Calculated properties

At the HSE06 level, In2Al2PSb2As (Pmm2) shows a density of 4.708 g/cm³, a mean distance to the nearest neighbour of 2.546 Å, a lattice constant a of 4.312 Å, a lattice constant b of 8.519 Å, a lattice constant c of 6.077 Å and a mean distance from As to its 4 nearest neighbours of 2.594 Å.